Computed values

crystal	symmetry	case	method	result
MgZnSiO4	C2/m	-3% uniaxial strain along [010], other dimensions held	HSE06@PBE	theoretical Eg (direct) 5.554 eV
Li2NiTiS4	P2/m	+2% uniaxial strain along [001], other dimensions held	PBEsol	density of electronic states g(E) within roughly 0.2 eV on either side of the Fermi level 0.472 states/eV per atom; near-EF spin polarization -29.96 %; maximum spin magnetic moment on a single atom 0.232 μB; ΔE vs. the undeformed cell 1.664 meV per atom; stress along the uniaxial loading direction (positive for tension) 1.821 GPa